formula  space group  method  volume [A^3/atom]
triclinic ordered Mg0.6Zn0.4S0.8Te0.2  P1  DFT (PBEsol)  23
rhombohedral LaLuS2  R-3m  r2SCAN meta-GGA  22